{"formula": "TaFe", "sg": "Pm-3m", "xc": "r2SCAN", "heat of formation [eV/atom]": -0.05}
{"formula": "Sr4Ag", "sg": "Pm-3m", "xc": "r2SCAN", "heat of formation [eV/atom]": -0.09}